Calculated properties

According to scalar-relativistic r2SCAN, an isolated pair of neutral Ni and Rb atoms (lowest electronic state found, spin-unrestricted) has an expectation value of S² (2 Å apart) of 0.76, an expectation value of S² (2.2 Å apart) of 0.76 and an expectation value of S² (2.4 Å apart) of 0.77. According to CCSD(T)//ωB97X-D3(BJ), the S-loss channel forming ReS⁻ in DEA to gaseous ReS<sub>2</sub> (remark: not checked against measurements; some of this molecule's thresholds have a large triples correction) has a thermochemical threshold energy at 0 K of 2.92 eV. According to r2SCAN, a substitutional Ag impurity (Ag<sub>Ir</sub>) in face-centered cubic Ir (remark: the same calculation in PBEsol missed its lab check) has an isotropic principal value of the elastic dipole (positive if it expands the crystal) of 5.4 eV. According to r2SCAN+rVV10, a 180° domain wall on the (010) plane of Pca2_1 HfO<sub>2</sub> (with the tetragonal pattern reversed and the polar layers in register, which is locally Pbca, strained across the polar axis by -3% along a and 0% along b) (remark: not checked against measurements) has a wall energy of -59.8 mJ/m², a barrier for the whole wall to move one step (with oxygen crossing the cation plane) of 251.1 mJ/m², a field that removes the barrier for the whole wall to move at 0 K (with oxygen crossing the cation plane) of 16 MV/cm, a change in polarization across the wall (with oxygen crossing the cation plane) of 135.3 μC/cm² and an expansion across the wall of -2 pm.